{"formula": "Co3Nb(PO4)4", "sg": "Pm", "xc": "HSE06", "largest sphere-integrated Co moment magnitude [μB]": 3.05, "largest sphere-integrated O moment magnitude [μB]": 0.16}